Computed values

Q: What does PBEsol give for substitutional F on the C site in 4H-carborundum (P63mc, No. 186) (4H polytype, hexagonal (h) C site, neutral, 1 unpaired electron, F relaxed off the site) (remark: from a small supercell, whose images affect the defect strongly)?
A: The distance from F to Si (the nearest Si among the neighbors of F and of its starting site) is 1.72 Å, the distance from F to Si (the 2nd nearest Si among the neighbors of F and of its starting site) is 2.05 Å and the distance from F to Si (the 3rd to 4th nearest Si among the neighbors of F and of its starting site) is 2.46 Å.

Task: estimate the transition-state theory with Eckart tunneling on PW6B95-D3(BJ)//ωB97X-D3(BJ) result for gas-phase protolytic ligand exchange between TaF5 and CH3CH(CH3)OH forming Ta(CH3CH(CH3)O)F4 and HF (remark: the same calculation in ωB97M-V missed its lab check on rates; overstated, as the saddle lies below the reactants).
Answer: log10 of the rate constant in cm³ molecule⁻¹ s⁻¹ (100 °C, high-pressure limit) -13.6, log10 of the rate constant in cm³ molecule⁻¹ s⁻¹ (200 °C, high-pressure limit) -13.9, log10 of the rate constant in cm³ molecule⁻¹ s⁻¹ (300 °C, high-pressure limit) -14.1 and log10 of the rate constant in cm³ molecule⁻¹ s⁻¹ (400 °C, high-pressure limit) -14.2

Task: estimate the r2SCAN result for Mn on Si's site in diamond cubic Si (Fd-3m) (net spin 2 μB at charge +1 and 3 μB at charge 0) (remark: may be a broken-symmetry spin state; this method missed its lab check).
Answer: transition level above valence band (+1/0) 0.14 eV and transition level below conduction band (+1/0) 0.64 eV
Experiment gives Si (Fd-3m) a defect level above the valence band of 0.39 eV (for Mn, substitutional Mn, single donor (0/+) transition) and a defect level below the conduction band of 0.43 eV (for Mn, donor).

Q: What does ωB97M-V//ωB97X-D3(BJ) give for gaseous AlH3(OMe2) (name: (dimethyl ether)trihydridoaluminium)?
A: The change in the cation's energy on relaxing from the neutral's geometry is -1.17 eV.

Task: estimate the r2SCAN+rVV10 result for rutile-type TiO2 with 1 Al on the Ti sublattice and 1 F on the O sublattice per 8-formula-unit cell (lowest-energy arrangement considered, (101) film with in-plane lattice parameters fixed to those of SnO2, SG P1, axes as in ideal rutile) (remark: this method missed its lab check; for one orientation of the dopants; the cell is polar, so this may be a frozen ferroelectric's response; r2SCAN+rVV10 missed a lab check of how strain shifts anatase's soft mode; undoped rutile TiO2 comes out much too soft).
Answer: soft-mode frequency along a 179 cm-1, soft-mode frequency along b 171 cm-1, soft-mode frequency along c 91 cm-1, soft-mode share of the ionic permittivity along a 0.57, soft-mode share of the ionic permittivity along b 0.53 and soft-mode share of the ionic permittivity along c 0.41

Task: estimate the scalar-relativistic CCSD(T) result for a pair of neutral Zn and Ta atoms in vacuum (pair energy minus the sum of the isolated-atom energies, lowest state found) (remark: not checked against measurements; lacks spin-orbit coupling, which matters here).
Answer: interaction energy (1.6 Å apart) 12.50 eV, interaction energy (1.8 Å apart) 5.843 eV, interaction energy (2 Å apart) 2.540 eV, interaction energy (2.2 Å apart) 0.913 eV, interaction energy (2.4 Å apart) 0.194 eV and interaction energy (2.6 Å apart) -0.113 eV

Q: What does PBEsol on HSE06 geometries give for substitutional N on the O site in cubic yttrium(III) oxide (Ia-3, No. 206) (charge +3, spin 1, about C1 symmetry, nucleus: O with 4 Y at 2.24 to 2.35 Å, 2.94 Å from the atom with the most spin) (remark: this charge is never the stable one)?
A: The isotropic ¹⁷O hyperfine coupling a is -0.96 MHz, the axial ¹⁷O hyperfine coupling b (A∥ = a + 2b) is -1.72 MHz, the quadrupole coupling eQVzz/h of ¹⁷O is -0.89 MHz and the net spin on the atom (in its Voronoi cell) is 0.019 electrons.

Q: What does LAK on r2SCAN geometries give for an O atom (bonded to 2 In and 1 Zn; 3.97 Å from the defect) at an O vacancy holding two H (charge +2; as one H on metal and a hydroxyl; the missing O was bonded to 2 In and 1 Ga; nearest metals Ga at 1.9 Å, In at 2.1 Å, In at 2.2 Å, Ga at 3.2 Å and Ga at 3.2 Å) in a-InGaZnO (In:Ga:Zn = 1:3:2) (remark: such values missed their lab check; a learned potential made the glass)?
A: The quadrupole coupling C_Q of ¹⁷O is 5.60 MHz.

Task: estimate the r2SCAN+rVV10 result for adsorption system of H2O2 on hydroxylated Al2O3(0001) (α phase), 15.3 bridging OH nm^-2 (not dissociated, surface concentration 0.73E14 cm-2).
Answer: shortest hydrogen bond (O-H···O, from the adsorbate's H to the acceptor) 1.58 Å, largest change in O-H bond length on adsorption 0.047 Å and largest change in O-O bond length on adsorption 0.003 Å

Task: estimate the optB88-vdW//rev-vdW-DF2 result for the elementary step Co(CH2CHCH2)(CO)* + * → Co(CO)* + CH2CHCH2* on Co(0001) (remark: the same calculation in rev-vdW-DF2 missed its lab check; DFT didn't follow the whole path).
Answer: activation barrier from the adsorbed reactant 0.56 eV

Task: estimate the r2SCAN-D4//ωB97X-D3(BJ) result for the pre-reaction complex of the gas-phase ligand exchange PtCl2(CO)2 + BH3 → PtHCl(CO)2 + BH2Cl (singlet state) (remark: not checked against measurements).
Answer: enthalpy at 298 K relative to the separated reactants -39.9 kJ/mol

Task: estimate the HSE06 on r2SCAN geometries result for substitutional C on the Ga site at the Ga-core 90° Shockley partial in gallium monoarsenide (F-43m, No. 216) (Burgers vector 1/6⟨112⟩, line along ⟨110⟩, glide plane (111), core structure: glide set, with the double-period reconstruction, one defect per 16.0 Å of line) (remark: the same calculation in r2SCAN missed its lab check in Si; includes the potential of a charged line, which depends on the cell).
Answer: binding energy to the dislocation (positive if they attract, charge +1) 1.26 eV

Task: estimate the HISS result for Pd on Hf's site in monoclinic HfO2 (P21/c) (net spin 1 μB at charge -1 and 0 μB at charge -2, in a metastable form at charge -1) (remark: a lower electronic state was found; the host also self-traps holes; such values missed their lab check).
Answer: vertical emission energy if radiative (hole capture at charge -2) 1.38 eV and vertical photoionization energy (hole release from charge -1) 4.27 eV

Q: What does HSE06 on r2SCAN geometries give for a Zn atom (bonded to 4 O; to 5 O without the defect; 3.41 Å from the defect) at interstitial H (charge -1; as a hydroxyl; nearest metals Zn at 2.4 Å, Ga at 2.4 Å, Ga at 2.5 Å, Ga at 2.6 Å and In at 2.7 Å) in amorphous InGaZnO4 of low density (5.53 g/cm³) (remark: such values missed their lab check; a learned potential made the glass; metals trap two of the electrons, and in HSE06 such forms are almost never as stable as charge +1; includes a lasting rearrangement of the glass)?
A: The quadrupole coupling C_Q of ⁶⁷Zn is -19.2 MHz.

Task: estimate the RPBE ΔSCF on r2SCAN+rVV10 geometries result for an N atom (bonded to 2 Si and In) of gaseous (bis(trimethylsilyl)amido)diethylindium (InEt2(hmds)) (free gas-phase molecule) (remark: its lab check passed, but lacked some of these elements).
Answer: core-level N 1s binding energy (from the vacuum level, calibrated to one measured line) 401.46 eV and core-level N 1s binding-energy shift (relative to N bonded to 3 H in gaseous NH3) -4.06 eV

Q: What does RPBE on r2SCAN geometries give for vacancy-mediated migration of W in titanium disilicide (Fddd, No. 70) (Ti-site species + V_Ti pair, cell setting a < b < c, chemical-potential range cut off by elemental precipitation or spontaneous vacancies, stability against other compounds not imposed) (remark: the same calculation in r2SCAN missed its lab check; diffusion in real samples may be far faster)?
A: The activation energy of diffusion with equilibrium vacancies (Ti-rich) is 8.88 eV and the activation energy of diffusion with equilibrium vacancies (Si-rich) is 7.33 eV.